Computed values

Calculations on δ′-niobium nitride in P63/mmc with r2SCAN yield an electrical resistivity at 300 K of 18.0 uOhm cm. Measurements on NbN (cubic, Fm-3m) find a resistivity of 58 μΩ cm.
With PBEsol, we obtain for MnFeNi6 in P4/mmm an electrical resistivity at 300 K of 3.0 uOhm cm.